HfTaSe$_{2}$Te$_{2}$ (Pm), atomically thin sheet, N = 3 layers / PBE+D3(BJ) / cleavage energy: 0.58 J/m2
NbWSe$_{4}$ (P$\bar{6}$m2), neutral interstitial Se, simulation box of 54 atoms / r2SCAN+D3(BJ) / density of states within about 0.4 eV of the Fermi level: 0.262 states/eV per atom